DFT results

orthorhombic Mn2B in No. 70, neutral B vacancy (V_B), boron-rich environment by DFT (r2SCAN) => defect formation enthalpy ΔHf 1.73 eV
AuCd-type MoIr, neutral Mo vacancy (V_Mo), molybdenum-rich environment by DFT (r2SCAN) => defect formation enthalpy ΔHf 3.33 eV
orthorhombic FeCo2B in No. 62, neutral Co vacancy (V_Co), cobalt-rich environment by DFT (r2SCAN) => defect formation enthalpy ΔHf 1.58 eV
tetragonal Ba2IrO4 in No. 139, neutral Ir vacancy (V_Ir), iridium-rich environment by DFT (r2SCAN) => defect formation enthalpy ΔHf 1.00 eV
WSeS in P-3m1, neutral S vacancy, S-rich by r2SCAN+rVV10 => defect formation enthalpy ΔHf 3.50 eV
monoclinic wolframite-type CuWO4 in No. 13, neutral O vacancy (V_O), Wyckoff site 4g, x = 0.25, y = 0.11, z = 0.87, oxygen-rich environment by DFT (r2SCAN) => defect formation enthalpy ΔHf 3.11 eV
LiMg2Tl in Fm-3m, neutral Li vacancy, Li-rich by DFT (r2SCAN) => defect formation enthalpy ΔHf 0.03 eV
cubic Ba2MgUO6 in No. 225, neutral Mg vacancy (V_Mg), magnesium-rich environment by DFT (r2SCAN) => defect formation enthalpy ΔHf 8.94 eV
CuNiCr4Se8 in F-43m, neutral Se vacancy, site 16e at 0.87 0.87 0.87, Se-rich by DFT (r2SCAN) => defect formation enthalpy ΔHf 2.26 eV
cubic MgIn3 in No. 221, neutral In vacancy (V_In), indium-rich environment by DFT (r2SCAN) => defect formation enthalpy ΔHf 0.37 eV
trigonal Sr5Nb4O15 in No. 165, neutral O vacancy (V_O), Wyckoff site 12g, x = 0.1, y = 0.33, z = 0.44, oxygen-rich environment by DFT (r2SCAN) => defect formation enthalpy ΔHf 5.96 eV
hexagonal GdPtP in No. 187, neutral P vacancy (V_P), phosphorus-rich environment by DFT (r2SCAN) => defect formation enthalpy ΔHf 3.48 eV
tetragonal Cd5TeS4 in No. 119, neutral Cd vacancy (V_Cd), lattice site 4e, (x, y, z) = (0, 0, 0.19), at the Cd-rich chemical potential by r2SCAN+rVV10 => defect formation enthalpy ΔHf 2.68 eV
body-centered cubic Au, neutral lattice vacancy (V_Au), gold-rich environment by DFT (r2SCAN) => defect formation enthalpy ΔHf 0.48 eV [experimental value: Au (Fm-3m): vacancy formation energy = 0.98 eV (single vacancy; centre of several quenching determinations)]
orthorhombic Ga2GeO5 in No. 58, neutral O vacancy (V_O), Wyckoff site 4g, x = 0.1, y = 0.6, z = 0, oxygen-rich environment by DFT (r2SCAN) => defect formation enthalpy ΔHf 3.58 eV
rhombohedral CuZnTi(PO4)3 in No. 161, neutral Cu vacancy (V_Cu), copper-rich environment by DFT (r2SCAN) (remark: ends as Zn on Cu's site beside a vacancy of Zn) => defect formation enthalpy ΔHf 4.98 eV
ZrPtGa in P-62m, neutral Ga vacancy, Ga-rich by DFT (r2SCAN) (remark: Another defect let the crystal relax to a form that is 8 meV per atom lower, so the crystal may be unstable, though in a metal so small a gain may come from the sampling of k-points) => defect formation enthalpy ΔHf 2.53 eV
orthorhombic BaAgP3O9 in No. 19, neutral O vacancy (V_O), lattice site 4a (0.16 0.06 0.18), μ_O at the O-rich limit by DFT (r2SCAN) => defect formation enthalpy ΔHf 3.85 eV
cubic Mg3Ni20B6 in No. 225, neutral B vacancy (V_B), boron-rich environment by DFT (r2SCAN) => defect formation enthalpy ΔHf 2.58 eV
tetragonal AgAu9In2 in No. 123, neutral Ag vacancy (V_Ag), silver-rich environment by DFT (r2SCAN) => defect formation enthalpy ΔHf 0.63 eV
cubic ZnMo2O4 in No. 227, neutral Mo vacancy (V_Mo), molybdenum-rich environment by r2SCAN+U => defect formation enthalpy ΔHf 2.72 eV
YCu2 in Imma, neutral Cu vacancy, Cu-rich by DFT (r2SCAN) => defect formation enthalpy ΔHf 1.01 eV
orthorhombic La6Ni2Pd in No. 71, neutral Ni vacancy (V_Ni), Wyckoff site 4g, x = 0, y = 0.13, z = 0, nickel-rich environment by DFT (r2SCAN) => defect formation enthalpy ΔHf 0.99 eV
tetragonal BaHfN2 in No. 129, neutral Hf vacancy (V_Hf), hafnium-rich environment by DFT (r2SCAN) => defect formation enthalpy ΔHf 8.88 eV
C1b MnAuSn, neutral Sn vacancy (V_Sn), tin-rich environment by DFT (r2SCAN) => defect formation enthalpy ΔHf 2.39 eV
tetragonal MgCd4O5 in No. 82, neutral O vacancy (V_O), Wyckoff position 2c at (0, 0.5, 0.25), O-rich limit by DFT (r2SCAN) => defect formation enthalpy ΔHf 2.46 eV
monoclinic SrCuP2O7 in No. 14, neutral P vacancy (V_P), lattice site 4e, (x, y, z) = (0.33, 0.19, 0.01), at the P-rich chemical potential by DFT (r2SCAN) => defect formation enthalpy ΔHf 11.53 eV
Ge2SeS in P21/m, neutral S vacancy, S-rich by r2SCAN+rVV10 => defect formation enthalpy ΔHf 2.55 eV
monoclinic Cs2SnSe2S in No. 12, neutral S vacancy (V_S), sulfur-rich environment by r2SCAN+rVV10 => defect formation enthalpy ΔHf 1.92 eV
Ba2Ta15O32 in R-3, neutral Ta vacancy, site 18f at 0.02 0.21 0.53, Ta-rich by DFT (r2SCAN) => defect formation enthalpy ΔHf 2.34 eV
monoclinic Ag2V3TeS6 in No. 6, neutral Te vacancy (Vac_Te), tellurium-rich environment by DFT (r2SCAN) => defect formation enthalpy ΔHf 0.75 eV
rhombohedral Bi2Te3 in No. 166, neutral Te vacancy (V_Te), Wyckoff position 6c at (0, 0, 0.21), Te-rich limit by r2SCAN+rVV10 => defect formation enthalpy ΔHf 1.83 eV